compound, space group, case, theory, result
Fe5Mn3O12, R-3, -, r2SCAN+U, volume 10.5 Å³/atom
MgP2, I4_122, "carriers: holes, per-atom: 0.1", r²SCAN, r2SCAN ω_ln for hole doping of 0.1 per atom 17.6 meV
GaBiGe2Te6, R3, -, r2SCAN+rVV10, crystallographic density D_x 6.26 g/cc; formation energy ΔE_cp relative to the most competing phases 31 meV per atom; atomization energy per atom 3.05 eV/atom
In3TlCd7KRb2Sb13, Cm, -, r2SCAN+rVV10, volume 32.8 Å³/atom
CuAgB2Se4, I-4, -, r²SCAN, shear modulus 35 GPa; E 92 GPa
Au3Sc3Sb4, I-43d, "temperature: 600, bands: hse06, carriers: holes, doping: 19", "AMSET without the carriers' screening of phonons (r2SCAN's bands fitted to HSE06's, with spin-orbit coupling)", "AMSET-calculated hole mobility μ_h at 600 K 22 cm²/Vs; hole drift mobility along the second-best axis at T = 600 K from AMSET 22 cm²/Vs; relative contribution of polar optical phonons to hole scattering in the pure crystal at 600 K 80 %; Fröhlich scattering rate for holes in the pristine material at 600 K 39.8 per ps; μ_h (p = 10¹⁹ cm⁻³, 600 K, AMSET) 19 cm²/Vs; AMSET electrical conductivity at 600 K for a hole concentration of 10¹⁹ cm⁻³ 31 S/cm"
LiBeSb, F-43m, -, r2SCAN+rVV10, bulk elastic modulus 59 GPa
AcZnIn, P63mc, (10-13) surface, r2SCAN+rVV10, surface energy σ 1.10 J m-2
SnRbGeSbTe, P4_2, -, HSE, volume 36.1 Å³/atom
HgGe5Si2As2, I-4m2, -, HSE, calculated band-gap energy 0.00 eV
AlY2Li3N4, P-3m1, -, r²SCAN, volume 11.3 Å³/atom
Zr2RbN3, P-3m1, -, HSE, formation energy from the elements -1.36 eV/atom
RuV, Pmma, -, r²SCAN, net transport spin polarization along the majority-spin direction 0.00 %; minimum plasma frequency over all directions 1.85 eV; highest Drude plasma frequency along any direction 3.39 eV; electron mean free path–resistivity product λρ_0 22.3 10⁻¹⁶ Ω m²; resistivity–mean free path product along the most favorable axis 14.9 10⁻¹⁶ Ω m²; ρλ along the worst axis 43.3 10⁻¹⁶ Ω m²
Be13Cu2Te14, P3m1, -, r2SCAN+rVV10, bulk elastic modulus 62 GPa
Ti6Si2B, P-62m, -, "r2SCAN, from the Fermi surface", mean intraband plasma frequency 2.99 eV
HgZn2Sb3, P21/c, -, Boltzmann equation in r2SCAN, "proportion of κ_L due to wave-like phonon tunnelling at room temperature (Boltzmann equation, r2SCAN) 26.28 %; ratio of largest to smallest principal lattice thermal conductivity at room temperature from the phonon Boltzmann equation at the r²SCAN level 1.22; worst-direction phonon thermal conductivity k_ph at room temperature (Boltzmann transport, r2SCAN) 0.47 W m⁻¹ K⁻¹; mean phonon Γ/ω at room temperature (r2SCAN BTE) 5.21 %; direction-averaged lattice contribution to the thermal conductivity at room temperature from Boltzmann transport theory at the r2SCAN level 0.53 W m⁻¹ K⁻¹"
AlBe2CuO4, P-3m1, temperature: 300, Boltzmann equation in the hybrid HSE06, "orientationally averaged κ_ph at room temperature from the BTE with HSE06 force constants 86.11 W m⁻¹ K⁻¹; smallest principal value of the HSE06 BTE lattice thermal conductivity tensor at room temperature 55.56 W m⁻¹ K⁻¹; κ_L,max/κ_L,min at room temperature (HSE06, BTE) 1.83; mean frequency-normalised phonon linewidth at room temperature from HSE06 Boltzmann transport 0.40 %; off-diagonal fraction κ_OD/κ_L at room temperature from phonon Boltzmann transport at the HSE06 level 0.35 %"
HfGeTe4, Cmc2_1, -, r2SCAN+rVV10, "lattice thermal conductivity along the a axis at room temperature from the Boltzmann transport equation with r2SCAN 6.38 W m⁻¹ K⁻¹; BTE-calculated b-direction phonon thermal conductivity κ_ph at room temperature in r2SCAN 0.96 W m⁻¹ K⁻¹; lattice thermal conductivity κ_L in the c direction at room temperature from the phonon BTE with the r2SCAN functional 2.50 W m⁻¹ K⁻¹; Λ_50 at room temperature (phonon BTE, r2SCAN) 44.6 nm; isotopically pure average lattice thermal conductivity at room temperature (r2SCAN, BTE) 3.33 W m⁻¹ K⁻¹; four-phonon (4ph) share of scattering among the phonons responsible for heat transport at room temperature from the Peierls–Boltzmann equation in r2SCAN 4.2 %"
calcium monophosphide, P-62m, -, r²SCAN, crystallographic density D_x 2.45 g/cc; formation energy ΔE_cp relative to the most competing phases -35 meV per atom; atomization energy per atom 4.02 eV/atom
LiGeAsO5, C2/m, -, r²SCAN, formation energy from the elements -1.64 eV/atom
Sc3Zr4Tc16Zn, P3m1, spin-orbit: if heavy, isotropic Eliashberg theory in r2SCAN, "isotropic Eliashberg T_c (r2SCAN, SOC-corrected where applicable) 17.2 K"
Cu3TlS2, C2/m, -, HSE, calculated minimum direct band gap 1.32 eV
Ta2CN, P6_3/mmc, -, r²SCAN, shear modulus 206 GPa; E 514 GPa
PbDy3B, Pm-3m, (310) face, r²SCAN, WF 3.09 eV
AlZn4O5, I-4, -, r²SCAN, volume 11.8 Å³/atom
VMgN2, P2/c, (111) face, r²SCAN, surface energy σ 1.12 J m-2
Ag3LuTe3, R-3, -, r2SCAN+rVV10, volume 26.7 Å³/atom
ZnBe4O5, P21, -, TASK, calculated TASK band gap indirectness (E_dir − E_g) 0.05 eV
Mo2W2C3, P6_3/mmc, -, GGA-PBEsol, shear modulus 169 GPa; E 437 GPa
Ta, Im-3m, -, "Eliashberg theory (on r2SCAN's linear response, with PBEsol's spin-orbit correction)", "coherence length ξ of the defect-free superconductor from r2SCAN, with any correction for spin-orbit interaction 46 nm; λ⟨ω²⟩ (r2SCAN, with any SOC correction) 187 meV²; Allen-Dynes logarithmic average frequency ω_ln (r2SCAN, any SOC correction included) 12.1 meV"
Sr5Se14, P-4, -, HSE, calculated minimum direct band gap 1.54 eV
olivine-type Mg2GeS4, -, -, r²SCAN, calculated band-gap energy 2.78 eV